Within BEEF-vdW on rescaled rev-vdW-DF2 geometries, the Si/Ti-terminated (131) surface of C54-type TiSi2 containing one Rh-on-Ti point defect 2.8 Å deep (c > b > a cell setting) (remark: the same calculation in rev-vdW-DF2 missed its lab check on pure metals) is found to have a substitutional formation energy E_form (Rh supplied by solid rhodium, Ti removed to solid titanium) of 0.61 eV and a segregation energy E_seg with respect to the same type of site at a depth of 4.6 Å (negative if this site is favoured) of 0.28 eV.
Within r2SCAN+rVV10 on rescaled rev-vdW-DF2 geometries, a single Zn-for-Mo substitution 4.6 Å deep in the Mo/Si-terminated (110) slab of tetragonal MoSi2 (remark: the same calculation in rev-vdW-DF2 missed its lab check on pure metals) is found to have a substitutional formation energy E_form (Zn supplied by solid zinc, Mo removed to solid molybdenum) of 4.03 eV.
Within r2SCAN+rVV10 on rescaled rev-vdW-DF2 geometries, substitutional F on one Al site 2.9 Å below the Al-terminated NiAl(100) surface (F does not stay on-site when relaxed) (remark: the same calculation in rev-vdW-DF2 missed its lab check on pure metals; the clean slab may be magnetic) is found to have an E_sub (F from HF(g) − ½H2(g), Al to Al(s)) of 2.94 eV.
Ag in place of one Mo atom 1.4 Å below the Mo(100) surface was studied in r2SCAN+rVV10 on rescaled rev-vdW-DF2 geometries (remark: the same calculation in rev-vdW-DF2 missed its lab check on pure metals; run without spin, though it may be magnetic), where its substitutional formation energy E_form (Ag supplied by solid silver, Mo removed to solid molybdenum) equals 1.60 eV and its segregation energy E_seg with respect to the same type of site at a depth of 4.6 Å (negative if this site is favoured) equals -0.57 eV.
substitutional S on one Si site 5.6 Å below the Si-terminated ZrSi2(021) surface (axes labelled so that c < a < b) was studied in RPBE on rescaled rev-vdW-DF2 geometries (remark: the same calculation in rev-vdW-DF2 missed its lab check on pure metals), where its substitutional formation energy E_f (μ_S from gaseous H2S minus H2, μ_Si from bulk solid Si) equals 0.61 eV.
Within r2SCAN+rVV10 on rescaled rev-vdW-DF2 geometries, Nb substituting for one Rh atom at a depth of 4.3 Å in Rh(111) (remark: the same calculation in rev-vdW-DF2 missed its lab check on pure metals; the slab may have a lower magnetic state) is found to have a substitutional formation energy E_form (Nb supplied by solid niobium, Rh removed to solid rhodium) of -1.98 eV.
Rh substituting for one Ru atom at a depth of 3.0 Å in Ru(10-10) was studied in r2SCAN+rVV10 on rescaled rev-vdW-DF2 geometries (remark: the same calculation in rev-vdW-DF2 missed its lab check on pure metals), where its substitutional formation energy E_form (Rh supplied by solid rhodium, Ru removed to solid ruthenium) equals 0.04 eV and its segregation energy E_seg with respect to the same type of site at a depth of 4.6 Å (negative if this site is favoured) equals 0.10 eV.